First-principles data

MgCdO2 (P3m1)
functional: WC
remark: doubtful: it includes the strain energy of another functional's geometry
energy of mixing ΔE_mix (reference states: CdO and MgO, both in space group P63mc): 37.76 meV atom⁻¹